First-principles data

Compound	Space group	System	Method	Remark	Step dipole moment per period (positive if it lowers the work function) [D]
copper (Cu)	Fm-3m, cubic	A step (close-packed, with a square microfacet) on the (111) surface, no reconstruction, monolayer-high, from the (223) vicinal surface with 10.2 Å wide terraces	PBEsol	such dipoles came out smaller than the few measured ones	0.126
scandium trialuminide (Al3Sc)	-	B step (close-packed, with a triangular microfacet) on the (111) surface, L12 structure, unreconstructed, one layer high, from the vicinal (221) surface with terraces 8.3 Å wide, lowest-energy edge termination in PBEsol at midway chemical potentials, whose least coordinated atom is Sc with 7 neighbours, with 0.33 more Sc atoms per period than the crystal and its terraces would have	RPBE on rescaled PBEsol geometries	such dipoles came out smaller than the few measured ones	0.533
nickel disilicide (NiSi2)	-	open step along [11-2] on the (111) surface, fluorite structure, unreconstructed, Si-Ni-Si trilayer-terminated terraces, single-layer step, vicinal (132) surface, terrace width 7.6 Å, most stable edge termination in PBEsol at mid-range chemical potentials, lowest-coordinated atom 5-fold Si, stoichiometric	RPBE on rescaled PBEsol geometries	such dipoles came out smaller than the few measured ones	-0.270
cobalt disilicide (CoSi2)	-	A step (close-packed, with a square microfacet) on the (111) surface, fluorite structure, unreconstructed, terraces terminated by a complete Si-Co-Si trilayer, single-layer step, from vicinal (112) with terrace width 8.7 Å, third most stable edge termination in PBEsol at mid-range chemical potentials, lowest-coordinated atom 4-fold Co, Si deficit of 1 per period relative to bulk plus terraces	r2SCAN+rVV10 on rescaled PBEsol geometries	such dipoles came out smaller than the few measured ones	0.687
tantalum (Ta)	Im-3m, cubic	step along [1-11] on the (110) surface, no reconstruction, monolayer-high, from the (4 3 -1) vicinal surface with 9.4 Å wide terraces	PBEsol	such dipoles came out smaller than the few measured ones	0.345
MoSi2	-	step along [001] on the (110) surface, C11b structure, unreconstructed, one layer high, from the vicinal (320) surface with terraces 11.3 Å wide	r2SCAN+rVV10 on rescaled PBEsol geometries	such dipoles came out smaller than the few measured ones	-0.716
nickel monoaluminide (NiAl)	Pm-3m, cubic	step along [011] on the Al-ended (100) surface, unreconstructed, one layer high, from the vicinal (3 -1 1) surface with terraces 6.1 Å wide, second lowest-energy edge termination in PBEsol at midway chemical potentials, whose least coordinated atom is Al with 6 neighbours, stoichiometric	PBEsol	rough, as it depends on the slab's thickness; such dipoles came out smaller than the few measured ones	0.056
ruthenium (Ru)	P63/mmc, hexagonal	step along [-12-10] on the (10-10) surface, single-height step modelled by the stepped (40-41) surface without reconstruction, terraces 16.9 Å across ending in two closely spaced planes, edge termination most favoured by PBEsol, whose most undercoordinated atom is 8-coordinate Ru	PBEsol	such dipoles came out smaller than the few measured ones	-0.028
RuAl	Pm-3m	step along [010] on the Al-ended (100) surface, unreconstructed, one layer high, from the vicinal (301) surface with terraces 8.9 Å wide, lowest-energy edge termination in PBEsol at midway chemical potentials, whose least coordinated atom is Al with 6 neighbours, with 0.5 more Al atoms per period than the crystal and its terraces would have	RPBE on rescaled PBEsol geometries	such dipoles came out smaller than the few measured ones	-0.454
titanium nitride (TiN)	Fm-3m, cubic	step along [011] on the (100) surface, single-height step on vicinal (3 -1 1) with 4.5 Å wide terraces, no reconstruction, PBEsol lowest-energy edge at midpoint chemical potentials, minimum coordination number 3 at N, 0.5 extra N atoms per repeat unit with respect to the bulk and terraces	r2SCAN+rVV10 on rescaled PBEsol geometries	such dipoles came out smaller than the few measured ones	-0.633
WSi2	-	step along [1-11] on the (110) surface, C11b structure, unreconstructed, one layer high, from the vicinal (3 2 -1) surface with terraces 9.8 Å wide, lowest-energy edge termination in PBEsol at midway chemical potentials, whose least coordinated atom is Si with 5 neighbours, stoichiometric	LDA on rescaled PBEsol geometries	such dipoles came out smaller than the few measured ones	-0.155
lead (Pb)	Fm-3m, cubic	B step (close-packed, with a triangular microfacet) on the (111) surface, no reconstruction, monolayer-high, from the (332) vicinal surface with 16.1 Å wide terraces	RPBE on rescaled PBEsol geometries	rough, as it depends on the slab's thickness; such dipoles came out smaller than the few measured ones	0.004
aluminum (Al)	Fm-3m, cubic	open step along [11-2] on the (111) surface, no reconstruction, monolayer-high, from the (243) vicinal surface with 8.5 Å wide terraces	r2SCAN+rVV10 on rescaled PBEsol geometries	such dipoles came out smaller than the few measured ones	-0.109
molybdenum (Mo)	Im-3m, cubic	step along [1-11] on the (110) surface, no reconstruction, monolayer-high, from the (4 3 -1) vicinal surface with 8.9 Å wide terraces	r2SCAN+rVV10 on rescaled PBEsol geometries	such dipoles came out smaller than the few measured ones	0.173
rhodium (Rh)	Fm-3m, cubic	A step (close-packed, with a square microfacet) on the (111) surface, no reconstruction, monolayer-high, from the (335) vicinal surface with 8.5 Å wide terraces	RPBE on rescaled PBEsol geometries	such dipoles came out smaller than the few measured ones	0.138
Ir	Fm-3m	open step along [11-2] on the (111) surface, unreconstructed, one layer high, from the vicinal (465) surface with terraces 13.6 Å wide	r2SCAN+rVV10 on rescaled PBEsol geometries	such dipoles came out smaller than the few measured ones	0.382
silver (Ag)	Fm-3m, cubic	A step (close-packed, with a square microfacet) on the (111) surface, no reconstruction, monolayer-high, from the (557) vicinal surface with 14.1 Å wide terraces	LDA on rescaled PBEsol geometries	such dipoles came out smaller than the few measured ones	0.099
titanium (Ti)	P63/mmc, hexagonal	open step along [1-100] on the (0001) surface, average of the two alternating single-layer steps on the unreconstructed stepped (11-24) surface with 2.9 Å wide terraces	RPBE on rescaled PBEsol geometries	such dipoles came out smaller than the few measured ones	0.593